Simulation summary

| crystal | space group | system | theory | remark | result |
|---|---|---|---|---|---|
| GaP | F4̄3m, No. 216 | recoiling Ga atom, single 27.1 eV recoil along [-1 0.15 0.55] in a 144-atom cell at 0 K, 4-fold P coordination, launched 46° from the vector to a bonded neighbour, initial line of flight passing 1.1 Å from the P atom 4.4 Å ahead | r2SCAN molecular dynamics | - | PKA displacement at t = 5.22 fs 0.45 angstrom; PKA displacement at t = 7.88 fs 0.67 angstrom; PKA displacement at t = 11.99 fs 1.01 angstrom; PKA displacement at t = 17.75 fs 1.45 angstrom; PKA displacement at t = 26.87 fs 2.12 angstrom; PKA displacement at t = 39.2 fs 2.88 angstrom |
| HNMe2 adsorbed on α-cristobalite SiO2(101) with 4.9 Si-H per nm² | - | molecular adsorbate, areal density 0.61 nm⁻² | r2SCAN+rVV10 | - | minimum N-Si distance between adsorbate N and surface Si 2.26 angstrom; largest C-N bond length change upon adsorption 0.012 angstrom |
| bare, unpassivated NiSi(010) (space group No. 62, Pnma setting, b shortest) | - | surface Ni atom (bonded to 5 Si, and to I of the adsorbate; 0.3 Å above the adsorbate-free surface's top heavy atom) beside intact adsorbed HI, adsorbed at a surface density of 0.89 × 10¹⁴ per cm² | r2SCAN+rVV10 | the thin slab distorts; the surface is metastable, as it has a lower form; at best metastable, as a reacted form is lower | distance from Ni to its nearest bonded Si neighbour 2.26 angstrom; d_max(Ni–Si) 2.48 angstrom; r(Ni_surf–I_ads) 2.63 angstrom |
| amorphous InGaZnO_x (In/Ga/Zn molar ratio 4/1/1) | - | O atom (neighbours In at 2.11 Å (which has 5 O), In at 2.15 Å (5 O), In at 2.19 Å (6 O); 2.65 Å from the defect) at an O vacancy with one H 2.0 Å away (charge 0; as H on metal; the missing O was bonded to 3 In and 1 Zn; the metals nearest to the vacant site are In at 1.9 Å, Ga at 1.9 Å, In at 2.5 Å, In at 3.0 Å and Zn at 3.0 Å) | HSE06 on r2SCAN geometries | not checked against measurements; a learned potential made the glass; the structure isn't a minimum in HSE06; it may ionize in a larger cell; this form is never the stable one in HSE06 | A_iso(¹⁷O) -34.9 MHz; principal ¹⁷O HFCC (smallest in magnitude) -21.1 MHz; intermediate-magnitude principal component of the oxygen-17 hyperfine interaction -21.4 MHz; ¹⁷O hyperfine principal value (largest in magnitude) -62.3 MHz |
| Ni₃Si | Pm3̄m, No. 221 | silver on the silicon site (AgSi) | DFT-r2SCAN | - | Bader charge on Ag -0.14 e; magnetic moment on the Ag atom 0.03 μB; Ω_rel 7.5 Å³; d_min(Ag-Ni) 2.54 angstrom |
| Ruddlesden-Popper Sr₅Ti₄O₁₃ in which La occupies 1 of the Sr sites and Al occupies 1 of the Ti sites in each 2-formula-unit cell | - | lowest-energy ordering found, relaxed to zero stress, SG P1, in-plane axes of the ideal Ruddlesden-Popper cell labeled a ≤ b | DFT-PBEsol | not checked against measurements; functionals disagree on whether it's polar; the cell is polar, so this may be a frozen ferroelectric's response; includes local shifts around the defects | ionic polarisation using formal charges 2.0 μC cm⁻² |
| indium gallium oxide (amorphous, 1 In per 5 Ga) | - | Ga atom (bonded to 5 O; 3.14 Å from the defect) at interstitial H (charge +1; as a hydroxyl; nearest metals Ga at 2.4 Å, Ga at 2.6 Å, Ga at 2.7 Å, In at 2.8 Å and In at 2.9 Å) | LAK on r2SCAN geometries | such values missed their lab check; a learned potential made the glass | ⁷¹Ga quadrupolar coupling constant C_Q -9.8 MHz |
| AlN | - | pair made of an aluminum monovacancy and magnesium on the aluminum site (VAl–MgAl), charge 0, spin 1, about Cs symmetry, nucleus: N with 3 Al at 1.89 to 1.90 Å, with the most spin | PBEsol on HSE06 geometries | the ground state is unsure; may be spin-contaminated | a_iso(¹⁴N) 9.90 MHz; ¹⁴N anisotropic hyperfine constant b (A∥ = a + 2b) 16.2 MHz; quadrupolar coupling constant CQ for nitrogen-14 4.88 MHz; integrated spin magnetization in the atom's Voronoi volume 0.737 electrons |
| C | Fd3̄m, No. 227 | aluminum-vacancy complex (VC–AlC), total magnetic moment 0 μB for q = +1 and 1 μB for q = 0 | HSE06 + one-dimensional multiphonon theory | from an extrapolated curve; other routes probably dominate; such values missed their lab check badly, and real capture can be far faster | σp (direct multiphonon, 300 K, q = 0) 6.6e-17 cm²; σp (direct multiphonon, 150 K, q = 0) 7.6e-17 cm²; σp (direct multiphonon, 450 K, q = 0) 7.9e-17 cm²; hole capture coefficient Cp at 300 K by direct multiphonon capture, initial charge state 0 9.8e-10 cm³/s; thermal activation energy of σp near 300 K, hole capture by the defect in charge state 0 0.00 eV |
| a-TiO₂ | - | reaction Ti-O + HBr → Ti-Br + H-O of one molecule with one Ti-O bond, breaking one 2.08 Å bond picked so that both TS and product lie low in energy, where the target Ti has 5 bonds to O and the outgoing O has 2 to Ti meeting at 143° | r2SCAN+rVV10 | a learned potential made the glass; other bonds change too; the molecule falls apart with no barrier; the attacked bond doesn't fully break | ΔE_ZPE for the reaction (starting from the free gas and the empty glass) 0.15 eV |
| Si | Fd3̄m, No. 227 | interstitial Cl at the perfect screw dislocation, Burgers vector 1/2⟨110⟩, line along ⟨110⟩, core structure: glide set, reconstructed with a double period, one defect per 15.4 Å of line | DFT-r2SCAN | not checked against measurements | ε(+1/0) − E_VBM in the bulk 0.74 eV |
| reaction (CH3)2NNH2* → N(CH3)2* + NH2* on Ru(0001) precovered with 1.3 hfac per nm² | - | 1.59 nm² cell, hfac: hexafluoroacetylacetonate | r2SCAN+rVV10//rev-vdW-DF2 | the same calculation in rev-vdW-DF2 missed its lab check on clean surfaces' barriers; any barrier to entering the layer is left out | TS energy vs. gas-phase reactant -2.04 eV |